Within DFT-r2SCAN, PdAsH (P4₂/mmc) is found to have a mass density of 7.17 g cm⁻³, an energy relative to the most stable decomposition products of 153 meV/atom, a cohesive energy of 3.19 eV atom⁻¹ and an electronic density of states at the Fermi level N(E_F) of 0.26 per eV per atom. Within DFT-r2SCAN, Na₃HTe (Pm3̄m) is found to have a calculated Kane parameter E_p for the transition across the lowest direct bandgap of 7.45 eV and a calculated absorption onset relative to the band gap of 0.18 eV. In₃SbTe₃ (R3m) was studied in r2SCAN+rVV10, where its net magnetic moment μ equals 0.00 μ_B/atom. LiCaAcN2 (P3m1) was studied in r2SCAN+rVV10, where its ε_s equals 25.3. CaMgBr4 (P2/m) was studied in r2SCAN+rVV10, where its calculated band gap equals 4.68 eV. Within r2SCAN, of the electrons alone, GaTeCl (Pnnm) is found to have a birefringence of 0.527 and an optical index n of 2.346. Hf₃N₂S (R3̄m) was studied in DFT-r2SCAN, where its formation enthalpy equals -1.72 eV atom⁻¹. Within DFT-r2SCAN, NaTi₂Ni₃Bi₃ (Imm2) is found to have a calculated band gap of 0.37 eV. Within DFT-r2SCAN, gamma-Na2BeF4 (Pnma) is found to have a net magnetic moment μ of 0.00 μ_B/atom. Within DFT-r2SCAN, KZn₂InTe₄ (Ama2) is found to have a formation enthalpy of -0.68 eV atom⁻¹. LaThPd₂P₂ (P3̄m1) was studied in DFT-r2SCAN, where its formation enthalpy equals -1.38 eV atom⁻¹. Within DD-r2SCANH with spin-orbit coupling, Sr₂BiTaO₆ (P2₁/c) is found to have a calculated band gap of 3.45 eV. Li₂TeI₆ (R3̄) was studied in r2SCAN+rVV10, where its average electron effective mass equals 2.66 m_0. Zr₃Nb₂Sn₃B (P6₃/mcm) was studied in DFT-PBEsol, where its direction-averaged CLTE (PBEsol, full QHA, T = 300 K) equals 7.5 ×10⁻⁶ K⁻¹ and its fraction of the positive thermal expansion canceled by negative-Grüneisen modes at room temperature (PBEsol) equals 0.0 %. sodium yttrium oxide (NaYO₂) (R3̄m) (temperature: 300, grain: 20) was studied in Boltzmann equation in PET-MAD, on a structure that the potential relaxed and DFT didn't, where its coherence fraction κ_C/κ_L at room temperature (MLIP, BTE) equals 3 %, its four-phonon scattering fraction for heat-carrying phonons at room temperature (BTE, MLIP) equals 14 %, its cutoff MFP giving half of the total lattice thermal conductivity at room temperature by the BTE with a machine-learned force field equals 12.9 nm and its direction-averaged κ_L for 20 nm grains at room temperature from the phonon BTE with an MLIP equals 3.91 W/(m·K). silver antimony selenide (AgSbSe₂) (Fd3̄m) was studied in r2SCAN+rVV10, where its formation enthalpy equals -0.22 eV atom⁻¹. Experimentally, AgSbSe2 (Fm-3m) has a formation enthalpy of -91 kJ/mol (298 K, EMF).